Calculated properties

ωB97M-V//r2SCAN+rVV10 predicts that MoO2Cl2 adsorbed on Si(100)-(2×1), with one Cl on each dimer atom (coverage 0.85 per nm², reacted: MoO2Cl3 (with Cl from the surface, on Si)) (remark: not checked against measurements; other products may be lower) has a reactive adsorption energy from the gas (negative if exothermic) of -0.38 eV.
r2SCAN+rVV10 gives ZrCl4-adsorbed hydroxylated m-HfO2 (-111) surface, 2.3 bridging and 2.3 terminal OH groups/nm² (coverage 0.76 per nm², reacted: split into ZrCl3 (on Hf and O) and Cl (on Hf), 1 Zr-Cl bond opened) (remark: not checked against measurements; other products may be lower) a reactive adsorption energy from the gas (negative if exothermic) of -3.13 eV.
ωB97M-V//r2SCAN+rVV10 predicts that MoO2Cl2 on the bare (10-10) surface of wurtzite ZnO (coverage 0.75 per nm², reacted: split into MoO2Cl (on O and Zn) and Cl (on Zn), 1 Mo-Cl bond opened) (remark: not checked against measurements; other products may be lower) has a reactive adsorption energy from the gas (negative if exothermic) of -3.34 eV.
RPBE-D3//r2SCAN+rVV10 gives Zr(NMe2)4 adsorbed on amorphous SiO2 with 4.1 OH per nm² (coverage 0.69 per nm², reacted: ZrC8H26N4 (with H2 from the surface, on O)) (remark: the same calculation in r2SCAN+rVV10 missed its lab check; one small patch, and a learned potential made the glass; the surface is metastable, as it has a lower form; other products may be lower) a reactive adsorption energy from the gas (negative if exothermic) of -3.34 eV.
RPBE-D3//r2SCAN+rVV10 predicts that ClF3 on 4H-SiC(0001) terminated by one H atom per surface Si atom (coverage 1.02 per nm², reacted: split into FCl (unbound) and 2 × F (on Si), 2 Cl-F bonds opened) (remark: not checked against measurements; other products may be lower) has a reactive adsorption energy from the gas (negative if exothermic) of -6.47 eV.
HSE06-D3//r2SCAN+rVV10 gives acetic acid adsorbed on bare rutile SnO2(110) (coverage 0.78 per nm², reacted: split into C2H3O2 (on Sn) and H (on O), 1 O-H bond opened) (remark: depends on the slab's thickness; other products may be lower) a reactive adsorption energy from the gas (negative if exothermic) of -3.08 eV.
r2SCAN+rVV10 predicts that the SF4 adsorption complex on clean Mo(110) (coverage 0.89 per nm², reacted: split into S (on Mo) and 4 × F (on Mo), 4 S-F bonds opened) (remark: this method missed its lab check; other products may be lower) has a reactive adsorption energy from the gas (negative if exothermic) of -12.30 eV.
vdW-DF2 gives Cl2 on H-covered Ru(0001) (θ_H = 1 ML, fcc hollows) (coverage 0.99 per nm², reacted: split into 2 × Cl (on Ru), 1 Cl-Cl bond opened) (remark: not checked against measurements; other products may be lower) a reactive adsorption energy from the gas (negative if exothermic) of -1.65 eV.
HSE06-D3//r2SCAN+rVV10 predicts that HI/α-Al2O3(0001) (clean surface) (coverage 0.73 per nm², reacted: split into I (on Al) and H (on O), 1 I-H bond opened) (remark: not checked against measurements; other products may be lower) has a reactive adsorption energy from the gas (negative if exothermic) of -2.27 eV.
HSE06-D3//r2SCAN+rVV10 gives ZrCp(NMe2)3 adsorbed on Ge(100)-(2×1), with one Cl on each dimer atom (coverage 0.78 per nm², reacted: split into ZrC9H17N2Cl (with Cl from the surface, unbound) and C2H6N (on Ge), 1 Zr-N bond opened) (remark: not checked against measurements; other products may be lower) a reactive adsorption energy from the gas (negative if exothermic) of -1.55 eV.
r2SCAN+rVV10 predicts that AlMe2(OiPr) adsorbed on bare W(110) (coverage 0.88 per nm², reacted: split into AlC4H10O (on W) and CH3 (on W), 1 Al-C bond opened) (remark: this method missed its lab check; counts from the monomer, though the vapour can be largely dimers; other products may be lower) has a reactive adsorption energy from the gas (negative if exothermic) of -3.41 eV.
r2SCAN+rVV10 gives the MoO2Cl2 + bare rutile TiO2(110) system (coverage 0.87 per nm², reacted: split into MoO2Cl (on O and Ti) and Cl (on Ti), 1 Mo-Cl bond opened) (remark: not checked against measurements; depends on the slab's thickness; other products may be lower) a reactive adsorption energy from the gas (negative if exothermic) of -1.99 eV.
rev-vdW-DF2 predicts that AlHMe2 adsorbed on bare Rh(111) (coverage 1.01 per nm², reacted: split into AlC2H6 (on Rh) and H (on Rh), 1 Al-H bond opened) (remark: the same calculation in r2SCAN+rVV10 missed its lab check; counts from the monomer, though the vapour can be largely dimers; other products may be lower) has a reactive adsorption energy from the gas (negative if exothermic) of -3.12 eV.
rev-vdW-DF2 gives trimethyl(pyrrolidino)silane adsorbed on bare θ-TaN(0001), ending in Ta (coverage 1.12 per nm², reacted: split into SiC6H14N (on Ta), CH2 (on Ta) and H (on Ta), 1 Si-C and 1 C-H bonds opened) (remark: the same calculation in r2SCAN+rVV10 missed its lab check; the surface is metastable, as it has a lower form; other products may be lower) a reactive adsorption energy from the gas (negative if exothermic) of -3.74 eV.
ωB97M-V//r2SCAN+rVV10 predicts that CH2 adsorbed on β-Si3N4(0001) with 6.0 NH2 and 6.0 NH per nm² (coverage 0.67 per nm², reacted: CH3 (with H from the surface, on N)) (remark: not checked against measurements; other products may be lower) has a reactive adsorption energy from the gas (negative if exothermic) of -4.18 eV.
r2SCAN+rVV10 gives MoOCl4 adsorbed on bare Cu(111) (coverage 1.14 per nm², reacted: split into MoOCl3 (on Cu) and Cl (on Cu), 1 Mo-Cl bond opened) (remark: this method missed its lab check; other products may be lower) a reactive adsorption energy from the gas (negative if exothermic) of -3.05 eV.